Computed values

Task: estimate the HISS result for an interstitial O defect in the near-interface region of a SiO2/4H-SiC(1-100) stack (located 0.1 Å inside the amorphous SiO2 layer from interface 2, coordinated by 1 C + 2 Si at charge +2 and by 2 Si at charge -2) (remark: one site in one model; its rebonding leaves an atom further out short of a bond; its depth differs with its charge; the same calculation in HSE06 missed its lab check).
Answer: ε(0/-2) − E_VBM, 4H-SiC 3.23 eV